Calculated properties

optB88-vdW run on InLiI3 (space group No. 148) finished: total magnetic moment per atom = 0.00 μB/atom
HSE run on ordered Mg0.5Zn0.5O (space group No. 227) finished: total magnetic moment per atom = 0.00 μB/atom